Simulation summary

r2SCAN with HSE06 band edges run on monoclinic strontium metaniobate in P21/c, monoclinic, oxygen vacancy defect, 4e (0.25, 0.14, 0.37) (remark: further charges may be stable) finished: zero phonon line (hole capture at charge +1) = 4.08 eV, relaxation energy (hole capture at charge +1) = 0.71 eV, mean phonon energy (hole capture at charge +1) = 73 meV, lower bound on the Huang Rhys factor (hole capture at charge +1) = 9.8, classical barrier to nonradiative capture (hole capture at charge +1) = 3.99 eV, emission peak if radiative (hole capture at charge +1) = 3.37 eV